formula & system & theory & remark & result \\
\hline
Si(001)-(2×1)-H surface with the in-plane lattice strained +1.5% from its unstrained value & neutral Bi atom on Si's site, cell cross-section 2.44 nm² parallel to the surface & RPBE//r2SCAN+rVV10 & r2SCAN+rVV10 missed its lab check & segregation energy from the ninth atomic layer to the sixth atomic layer (negative if favourable) 0.00 eV; segregation energy from the ninth atomic layer to the top atomic layer, with that site's H gone to the gas as ½ H2 (negative if favourable) -1.83 eV \\
clean Si(001)-(2×1) surface, ε_xx = ε_yy = +3.0% & neutral Pb atom on Si's site, cell cross-section 2.51 nm² parallel to the surface & HSE06-D3(BJ)//r2SCAN+rVV10 & r2SCAN+rVV10 missed its lab check & segregation energy from the ninth atomic layer to the sixth atomic layer (negative if favourable) -0.02 eV \\
clean Ge(001)-(2×1) surface, ε_xx = ε_yy = −3.0% & neutral Al atom on Ge's site, cell cross-section 1.20 nm² parallel to the surface & rev-vdW-DF2//r2SCAN+rVV10 & r2SCAN+rVV10 missed its lab check & segregation energy from the ninth atomic layer to the sixth atomic layer (negative if favourable) 0.00 eV \\